Compound  Case  Method  Remark  Result
gaseous TiCl(OEt)  name: chloro(ethoxo)titanium  binary-encounter-Bethe (BEB) theory on G0W0 levels//ωB97X-D3(BJ)  not checked against measurements  maximum total electron-impact ionization cross section 15.3 Å²; electron energy at the peak of the ionisation cross section 75 eV
gaseous Hf(SiCl3)Cl3  name: trichloro(trichlorosilyl)hafnium  binary-encounter-Bethe (BEB) theory on G0W0 levels//ωB97X-D3(BJ)  not checked against measurements  maximum total electron-impact ionization cross section 26.8 Å²; electron energy at the peak of the ionisation cross section 68 eV
gaseous Sn(allyl)  name: (allyl)tin  binary-encounter-Bethe (BEB) theory on G0W0 levels//ωB97X-D3(BJ)  this method missed its lab check  maximum total electron-impact ionization cross section 13.4 Å²
gaseous IrF3  name: iridium trifluoride  binary-encounter-Bethe (BEB) theory on G0W0 levels//ωB97X-D3(BJ)  not checked against measurements  maximum total electron-impact ionization cross section 9.10 Å²; electron energy at the peak of the ionisation cross section 102 eV
gaseous Ti(NCO)(NMe2)3  name: tris(dimethylamido)(isocyanato)titanium  binary-encounter-Bethe (BEB) theory on Hartree-Fock orbitals with an ωB97M-V threshold  not checked against measurements  maximum total electron-impact ionization cross section 30.7 Å²; electron energy at the peak of the ionisation cross section 79 eV
gaseous PbOF  name: fluorooxolead  binary-encounter-Bethe (BEB) theory on Hartree-Fock orbitals with an ωB97M-V threshold  this method missed its lab check; too low, as an outer core shell is left out  maximum total electron-impact ionization cross section 5.64 Å²
gaseous GeHMe2Cl  name: chlorodimethylgermane  binary-encounter-Bethe (BEB) theory on G0W0 levels//ωB97X-D3(BJ)  this method missed its lab check  maximum total electron-impact ionization cross section 13.7 Å²
gaseous NbPhF4  name: tetrafluoro(phenyl)niobium  binary-encounter-Bethe (BEB) theory on Hartree-Fock orbitals with an ωB97M-V threshold  not checked against measurements  maximum total electron-impact ionization cross section 18.1 Å²; electron energy at the peak of the ionisation cross section 93 eV
gaseous CFBrI  name: bromofluoroiodomethyl radical  binary-encounter-Bethe (BEB) theory on Hartree-Fock orbitals with an ωB97M-V threshold  this method missed its lab check  maximum total electron-impact ionization cross section 11.0 Å²
gaseous HfCp(OMe)  name: (cyclopentadienyl)(methoxo)hafnium  binary-encounter-Bethe (BEB) theory on G0W0 levels//ωB97X-D3(BJ)  not checked against measurements; spin-contaminated  maximum total electron-impact ionization cross section 23.2 Å²; electron energy at the peak of the ionisation cross section 68 eV
gaseous PO2F  name: fluorodioxophosphorus  binary-encounter-Bethe (BEB) theory on G0W0 levels//ωB97X-D3(BJ)  this method missed its lab check  maximum total electron-impact ionization cross section 6.34 Å²
gaseous OsCp2  name: bis(cyclopentadienyl)osmium  binary-encounter-Bethe (BEB) theory on G0W0 levels//ωB97X-D3(BJ)  not checked against measurements  maximum total electron-impact ionization cross section 33.3 Å²; electron energy at the peak of the ionisation cross section 68 eV
gaseous InEt  name: ethylindium  binary-encounter-Bethe (BEB) theory on G0W0 levels//ωB97X-D3(BJ)  this method missed its lab check  maximum total electron-impact ionization cross section 11.4 Å²
gaseous InMe(SH)  name: methyl(sulfanyl)indium  binary-encounter-Bethe (BEB) theory on Hartree-Fock orbitals with an ωB97M-V threshold  this method missed its lab check  maximum total electron-impact ionization cross section 11.5 Å²
gaseous GeCl3(NHMe)  name: trichloro(methylamino)germane  binary-encounter-Bethe (BEB) theory on G0W0 levels//ωB97X-D3(BJ)  this method missed its lab check  maximum total electron-impact ionization cross section 18.4 Å²
gaseous SnCl3(hfac)  name: trichloro(hexafluoroacetylacetonato)tin  binary-encounter-Bethe (BEB) theory on Hartree-Fock orbitals with an ωB97M-V threshold  this method missed its lab check  maximum total electron-impact ionization cross section 25.3 Å²
gaseous ScCl2(NHtBu)  name: (tert-butylamido)dichloroscandium  binary-encounter-Bethe (BEB) theory on G0W0 levels//ωB97X-D3(BJ)  not checked against measurements  maximum total electron-impact ionization cross section 24.5 Å²; electron energy at the peak of the ionisation cross section 72 eV
gaseous AsBr3  name: arsenic tribromide  binary-encounter-Bethe (BEB) theory on G0W0 levels//ωB97X-D3(BJ)  this method missed its lab check  maximum total electron-impact ionization cross section 16.8 Å²
gaseous Si(OtBu)  name: (tert-butoxo)silicon  binary-encounter-Bethe (BEB) theory on Hartree-Fock orbitals with an ωB97M-V threshold  this method missed its lab check  maximum total electron-impact ionization cross section 15.4 Å²
gaseous Nb(O)H(OiPr)2  name: hydridodiisopropoxooxoniobium  binary-encounter-Bethe (BEB) theory on G0W0 levels//ωB97X-D3(BJ)  not checked against measurements  maximum total electron-impact ionization cross section 27.1 Å²; electron energy at the peak of the ionisation cross section 80 eV
gaseous PCl2(NHtBu)  name: (tert-butylamino)dichlorophosphine  binary-encounter-Bethe (BEB) theory on G0W0 levels//ωB97X-D3(BJ)  this method missed its lab check  maximum total electron-impact ionization cross section 24.1 Å²
gaseous ZnMe2(thf)  name: dimethyl(tetrahydrofuran)zinc  binary-encounter-Bethe (BEB) theory on Hartree-Fock orbitals with an ωB97M-V threshold  this method missed its lab check  maximum total electron-impact ionization cross section 20.0 Å²
gaseous AlMe2(SiCl3)  name: dimethyl(trichlorosilyl)aluminium  binary-encounter-Bethe (BEB) theory on G0W0 levels//ωB97X-D3(BJ)  this method missed its lab check  maximum total electron-impact ionization cross section 23.0 Å²
gaseous IrCl(OH)  name: chloro(hydroxo)iridium  binary-encounter-Bethe (BEB) theory on G0W0 levels//ωB97X-D3(BJ)  not checked against measurements  maximum total electron-impact ionization cross section 11.6 Å²; electron energy at the peak of the ionisation cross section 76 eV